DFT results

NOTa (R-3m, #166) by r2SCAN -> formation energy -1.9 eV/atom
C36 MgNi2 (P63/mmc) by r2SCAN (remark: the magnetic order is undecided) -> largest atomic moment 0.37 μB, magnetisation 0.17 T, size of the spin polarisation at Fermi level 42 %, lead of parallel spins over the best other order 0.0 meV per magnetic atom
Ge2Mn3 (C2/m, #12) by r2SCAN -> largest atomic moment 4.32 μB, magnetisation 0.00 T, size of the spin polarisation at Fermi level 0.0 %, lead of parallel spins over the best other order -10 meV per magnetic atom
Ba2Br5Tl (I4/mcm, #140) by r2SCAN+rVV10 -> density 5.37 g/cm³, cohesive energy 3.88 eV/atom
quadruple perovskite Cu3O12Sn4Sr by r2SCAN -> density 6.89 g/cm³, energy above competing phases 19 meV/atom, cohesive energy 4.70 eV/atom
H6I2N2Ni (Imm2, #44) by r2SCAN+rVV10 -> volume 13 Å³/atom
Cl2I6Si3 (C2, #5) by rev-vdW-DF2 -> calculated band gap 1.5 eV
Ba2Pt3Zn14 (R-3m, #166) by r2SCAN -> magnetic moment 0.0 μB/atom
Be4Mn3Ni2Tl (I4/mmm, #139) by the learned potential PET-OMATPES, at its own relaxed structure and not DFT's -> volume in a learned potential, at its own relaxed structure 12.36 Å³ per atom, formation energy in a learned potential, at its own relaxed structures -0.163 eV per atom, energy above rivals in a learned potential, at its own relaxed structures 116 meV per atom
Cs2In3Sb3Te (Cm, #8) by r2SCAN+rVV10 -> density 5.22 g/cm³, energy above competing phases 34 meV/atom, cohesive energy 2.80 eV/atom
F6NbV (P-1, #2) by r2SCAN+U -> calculated band gap 0.5 eV
Ag2Cd4PdPt (P4/mmm, #123) by r2SCAN+rVV10 -> density 11.44 g/cm³, energy above competing phases 20 meV/atom, cohesive energy 3.03 eV/atom, states at Fermi level 0.31 per eV per atom
BCuS2 (C222, #21) by r2SCANh -> volume 14 Å³/atom
Ba2Y5H12 (I4/mmm) by r2SCAN -> magnetic moment 0.0 μB/atom
Pa2O5 (Cmmm) by r2SCAN -> magnetic moment 0.0 μB/atom
Cs2Mn2O5 (I213) by r2SCAN+U -> volume 20 Å³/atom
Br4Cl8Mn5 (P1, #1) by r2SCAN+rVV10 -> largest atomic moment 4.36 μB, magnetisation 0.37 T, lead of parallel spins over the best other order -1 meV per magnetic atom
La4Ni4O11 (C2/c, #15) by r2SCAN+U -> formation energy -2.5 eV/atom
CsCu2I3 (Cmcm, #63) by r2SCAN+rVV10 -> density 5.23 g/cm³, cohesive energy 2.96 eV/atom [experimental value: density = 5.01 g/cm³ (single crystal)]
Ca6Fe17O32 (Cm, #8) by r2SCAN+U (remark: the magnetic order is undecided) -> largest atomic moment 3.97 μB, magnetisation 0.42 T, lead of parallel spins over the best other order -78 meV per magnetic atom
Mn2VO6 (P42/mnm), transition: Curie by r2SCAN+U fit to orders, mean field -> mean-field Curie temperature by the fit to orders 279 K
GeScSi (Cmcm, #63) by r2SCAN+rVV10 -> formation energy -0.6 eV/atom
A15 SbV3 by LDA -> formation energy -0.3 eV/atom
AgIRb2 (R-3m, #166) by r2SCAN+rVV10 -> calculated band gap 1.9 eV